Formula  System  Method  Remark  ΔEFS vs. DB⁰ + H₂O(g) [eV]
Si dangling bond with one O and two C back-bonds close to the interface between a SiO₂ overlayer and 3C-SiC(001)  0.8 Å into the 3C-SiC from interface 1, total charge 0, reaction: Si• + H2O → Si-OH + H  DFT-r2SCAN  one path at one site in one model; the bonds that change differ from those named; the products have a lower arrangement; not checked against measurements  1.38
SiO₂ on Si₀.₅Ge₀.₅(001) with the in-plane lattice parameter of the Si₀.₅Ge₀.₅ fixed to that of Si  Si dangling bond (backed by two Si and one Ge, a model of the Pb1 centre) near the interface, 1.0 Å into the Si0.5Ge0.5 from interface 1, total charge 0, reaction: Si• + H2O → Si-OH + H  DFT-r2SCAN  one path at one site in one model; the released atom ends up bonded, not free; an end point may not be fully relaxed; the products have a lower arrangement; the end differs between HSE06 and r2SCAN; not checked against measurements  0.51
•Ga≡N3 defect near the interface of SiO₂ on polar-face Al₀.₂₅Ga₀.₇₅N  0.6 Å into the Al0.25Ga0.75N from interface 1, the metal face, (0001), of Al0.25Ga0.75N against SiO2, total charge 0, reaction: among the atoms of Ga• + H2O, a step that breaks Ga-O and O-H and forms Al-O, Ga-H, Ga-O and Ga-O  DFT-HSE06  one path at one site in one model; an end point may not be fully relaxed; may include a change elsewhere in the stack; the end is hardly a minimum; the products have a lower arrangement; not checked against measurements  0.48